Simulation summary

Pca2₁ Hf$_{0.75}$Zr$_{0.25}$O$_2$ with 3.12% Mg on cation sites, compensated by vacancies on 1.56% of O sites, σ = 0, Hf$_{23}$Zr$_8$MgO$_{63}$ SQS (one configuration), monodomain, direction 1 = longest axis, direction 3 = +P defined from the fluorite structure by DFT (r2SCAN) (remark: not checked against measurements) => piezoelectric constant d33 -1.3 pm/V, piezoelectric constant d31 -3.5 pm/V, piezoelectric constant d32 -2.2 pm/V, piezoelectric constant d15 -3.5 pm/V, piezoelectric constant d24 7.1 pm/V, piezoelectric constant d33,f of a clamped film (along c) -2.98 pm/V
reaction TiCl4* + Al* → TiCl3* + AlCl* on Al-terminated γ-TiAl(110) precovered with 17.5 Al per nm², supercell area of 1.37 nm² by harmonic transition-state theory on RPBE//rev-vdW-DF2 (remark: the barrier may be too low, as DFT didn't follow the whole path; DFT didn't follow the whole path; may be too fast, as any rise to the separated fragments isn't counted) => log10 of the forward rate constant in s⁻¹ (200 °C, per site at unit coverages) 12.2, log10 of the forward rate constant in s⁻¹ (300 °C, per site at unit coverages) 12.4, log10 of the forward rate constant in s⁻¹ (400 °C, per site at unit coverages) 12.5
gaseous RhH3F3 by ωB97M-V//ωB97X-D3(BJ) (remark: a species has a lower, rearranged form) => ground-state spin multiplicity 4
clean (111) surface of rhodium, band of the antisymmetric C-H stretch of CH3 bonded to Al (2 modes per cell) at the reacting site after the step AlMe3 → AlMe2* + Me*, 1.0 nm² surface cell by rev-vdW-DF2 (remark: the product may have lower forms) => mean length of the stretching bonds 1.103 Å
α-cristobalite SiO2(101) with 4.9 single silanols per nm², after adding 2.5 HF per nm², one impact of a neutral 25 eV Ar atom, incident along the normal, aimed at a point 0.1 Å from the highest Si atom, on a line that passes 0.65 Å from F 0.4 Å above the top and 0.10 Å from Si 1.1 Å below the top, slab at 0 K, depths below the host's highest atom, negative above it by r²SCAN molecular dynamics (remark: the total energy wasn't well conserved; one trajectory, not a mean) => kinetic energy of the projectile (at 64.2 fs) 1.73 eV, kinetic energy of the projectile (at 104.7 fs) 1.96 eV, kinetic energy of the projectile (at 148.2 fs) 1.66 eV, kinetic energy of the projectile (at 193.2 fs) 1.61 eV, kinetic energy of the projectile (at 238.2 fs) 1.63 eV
the reaction CH3CH2I* → CH3CHI* + H* on Mo(110) precovered with 3.6 PF3 per nm², 1.12 nm² cell by rev-vdW-DF2 (remark: this method missed its lab check on clean surfaces' barriers; the path may rise further; any barrier to entering the layer is left out; only an estimate, as no saddle converged; further bonds break past the saddle; the top lies below the separated reactants or products) => energy of the transition state relative to the gas-phase reactant -1.10 eV
1T-hafnium disulfide, point defect $\mathrm{Ir_{Hf}}$, each chemical potential set to the energy per atom of the pure element by r²SCAN+rVV10 with HSE06 band edges (remark: not checked against measurements) => formation energy with Fermi level in mid gap 4.86 eV, most stable charge with Fermi level in mid gap -1 e
β-Si3N4(0001) with 6.0 NH2 and 6.0 NH per nm², band of the symmetric B-H stretch of BH2 bonded to B and N (2 modes per cell) at the reacting site after the step N-H* + B2H6 → N-B2H5* + H2, 1.5 nm² cell by r²SCAN+rVV10 (remark: such values missed their lab check in r2SCAN+rVV10; the product may have lower forms) => harmonic wavenumber of the band's lowest mode 2509 cm-1, harmonic wavenumber of the band's highest mode 2524 cm-1, harmonic wavenumber (as seen by a field normal to the surface) 2521 cm-1, harmonic wavenumber (as seen by a field parallel to the surface) 2509 cm-1
protolytic ligand substitution of Co(CH$_2$CHCH$_2$)(CO)$_3$(g) with HN(CH$_3$)$_2$(g) that produces Co(N(CH$_3$)$_2$)(CO)$_3$(g) and releases CH$_3$CHCH$_2$(g) by ωB97X-D3(BJ) => activation entropy at 298 K and 1 bar (from separated reactants, triplet path) -126.3 J/(mol K), zero-point contribution to the activation enthalpy (from separated reactants, triplet path) -23.1 kJ/mol
bare Ir(111), band of the C-H stretch of CH bonded to two C and Ir (the lower in wavenumber of 2 such; one mode per cell) at the reacting site after the step RuCp2 → Ru(C5H5)* + C5H5*, 1.0 nm² cell by rev-vdW-DF2 (remark: such values missed their lab check in r2SCAN+rVV10; the product may have lower forms) => harmonic wavenumber 3014 cm-1
HfZrO4 (space group Pc), La on Zr's site next to Y on Hf's site, polar orthorhombic phase, Hf and Zr in alternate (001) planes, charge -1, spin 1/2, about C1 symmetry, nucleus: Hf with 7 O at 2.02 to 2.27 Å, 4.01 Å from the atom with the most spin by PBEsol on HSE06 geometries (remark: this charge is never the stable one) => net spin on the atom (in its Voronoi cell) 0.008 electrons
amorphous InZnO_x (In/Zn = 2/1), O atom (bonded to 4 In and 1 Zn at 2.13 to 2.50 Å), quenched structure 4, no defects by HSE06 on r²SCAN geometries (remark: such values missed their lab check; a learned potential made the glass) => quadrupole coupling C_Q of ¹⁷O -1.70 MHz
aluminum (space group Fm$\bar{3}$m, no. 225), (111) cleavage through a layer of interstitial H, 1 H per 3 primitive in-plane unit cells (planar density 4.84 × 10¹⁴ cm⁻²), electrically neutral cell, fracture plane between layers 2.30 Å apart, H inside the crystal before fracture by DFT (r2SCAN) (remark: estimated from the stress that remains) => expansion normal to the sheet 0.16 Å
zinc-blende GaP (space group F-43m), As on Ga's site, net spin 0 μB at charge 0 and 1 μB at charge -1 by HISS (remark: this method missed its lab check) => transition level above valence band (0/-1) 2.37 eV, transition level below conduction band (0/-1) 0.17 eV
Si adatom on the Si termination of C11b-MoSi$_2$(101), most stable termination, unreconstructed by DFT (r2SCAN) (remark: not checked against measurements; this ideal face wouldn't be stable in equilibrium) => Vineyard attempt frequency (along [010]) 2.6 THz, magnitude of the saddle's imaginary frequency (along [010]) 1.0 THz
2H-aluminum nitride, $\mathrm{Zr_{Al}}$–$\mathrm{Sc_{Al}}$, charge -1, spin 1, about Cs symmetry, nucleus: Al with 4 N at 1.87 to 1.88 Å, 2.89 Å from the atom with the most spin, mean of 2 alike by r²SCAN on HSE06 geometries => quadrupole coupling eQVzz/h of ²⁷Al -2.93 MHz, net spin on the atom (in its Voronoi cell) 0.055 electrons
the reaction CH3OH* → CH2OH* + H* on Ru(10-15) precovered with 2.4 Me-amd per nm², 1.69 nm² cell, Me-amd: N,N'-dimethylacetamidinate by RPBE//rev-vdW-DF2 (remark: any barrier to entering the layer is left out) => energy of the transition state relative to the gas-phase reactant 1.10 eV
amorphous Ga-Zn oxide (Ga:Zn = 5:1), O atom (bonded to 3 Ga; 3.74 Å from the defect) at interstitial H (charge -1; as H on metal; nearest metals Ga at 1.5 Å, Zn at 2.0 Å, Ga at 3.0 Å, Ga at 3.3 Å and Ga at 3.3 Å) by DFT (r2SCAN) (remark: such values missed their lab check; a learned potential made the glass; usually not the lowest form at this charge; includes a lasting rearrangement of the glass) => quadrupole coupling C_Q of ¹⁷O 5.22 MHz, field-gradient asymmetry η 0.15
amorphous mixed oxide of indium, gallium and zinc in the atomic proportions 2:1:3, O atom (neighbours Zn at 1.91 Å (which has 4 O), Zn at 1.92 Å (4 O), Zn at 1.98 Å (4 O), Zn at 2.07 Å (4 O)), pristine, quenched model 4, 1 eV broadening, energies calibrated against the measured ZnO peak by r²SCAN with half a core hole (remark: not checked against measurements; a learned potential made the glass) => peak cross-section of the O K-edge absorption (1st of 2 peaks) 1.10 Mb, peak cross-section of the O K-edge absorption (2nd of 2 peaks) 0.70 Mb
hafnium (space group P6$_3$/mmc, no. 194), vacancy-assisted Fe migration, Hf-site substitutional–vacancy pair, vacancy also on the Hf site by PBEsol on r²SCAN geometries (remark: the same calculation in r2SCAN missed its lab check on differences between solutes) => activation energy of diffusion with equilibrium vacancies 3.00 eV, activation energy of diffusion at a fixed vacancy concentration 0.65 eV
aqueous oxidation of the Si-C bond in SiF$_3$-CH$_2$SiH$_3$, a cluster model of SiC or SiCO, by H$_2$O$_2$ with F⁻, +3 explicit H2O, [preassociated etchant] = 1 M, stepwise oxidation by ωB97M-V/SMD//B3LYP-D4 (remark: this method missed its lab check; the change with temperature is unreliable; probably too high, as this functional overestimates saddles with a long O-O bond) => Gibbs energy barrier at 80 °C (largest rise from the reactants or any minimum reached first) 117.0 kJ/mol, log10 of the Eyring rate per bond in s⁻¹ (80 °C, 1 mol/L of preassociated etchant) -4.4
titanium carbide (space group Fm$\bar{3}$m, no. 225), vacancy-assisted Cd migration, Ti-site substitutional–vacancy pair, vacancy also on the Ti site by RPBE on r²SCAN geometries (remark: not checked against measurements) => solute-vacancy binding energy (positive if they attract) 2.60 eV
amorphous mixed oxide of indium, gallium and zinc in the atomic proportions 1:3:6, O atom (bonded to 3 Ga; 3.63 Å from the defect) at an O vacancy holding one H (charge -1; as H on metal; the missing O was bonded to 1 In, 1 Ga and 2 Zn; nearest metals Zn at 1.6 Å, Zn at 1.8 Å, Ga at 2.2 Å, In at 2.3 Å and Zn at 2.6 Å) by DFT (r2SCAN) (remark: such values missed their lab check; a learned potential made the glass; it may ionize in a larger cell; metals trap two of the electrons, and in HSE06 such forms are almost never as stable as charge +1) => quadrupole coupling C_Q of ¹⁷O 4.70 MHz, field-gradient asymmetry η 0.73
IGZO (space group P2/m, no. 10), $\mathrm{Li_{Zn}}$–$\mathrm{Al_{Zn}}$, Ga and Zn ordered in rows, charge +1, spin 1/2, about C1 symmetry, nucleus: Zn with 4 O at 1.96 to 2.04 Å, 2.04 Å from the atom with the most spin by r²SCAN on HSE06 geometries (remark: the isotropic part lacks core polarization) => isotropic ⁶⁷Zn hyperfine coupling a -14.5 MHz, axial ⁶⁷Zn hyperfine coupling b (A∥ = a + 2b) -1.18 MHz